Simulation summary

## heterostructure of monolayer GaS on polar monolayer α-In$_2$Se$_3$, 30°-twisted 2×2-on-√3×√3 heterostructure, misfit strain in the polar layer, its tetrahedral side in contact, its dipole directed toward GaS
rev-vdW-DF2 with spin-orbit coupling results
remark: not checked against measurements
energy of the GaS conduction band minimum minus that of the polar layer: 0.791 eV
GaS CBM referenced to the vacuum level on the polar-layer side: -5.110 eV

## stack of pseudomorphic Si on Si0.75Ge0.25(001), interface-1
HSE results
remark: not checked against measurements
conduction band offset (CBM of Si less that of Si0.75Ge0.25): -0.19 eV